compound	case	theory	remark	segregation energy from its most stable site in bulk W (negative if bound) [eV]
W bicrystal (bcc) with C interstitial at its asymmetric Σ27 (1 -4 1)/(-11 -4 5) boundary, 35.4°	site ranked 41 of 77 from the most stable by a learned potential, 0.78 solute atoms per nm²	RPBE	not checked against measurements	-0.93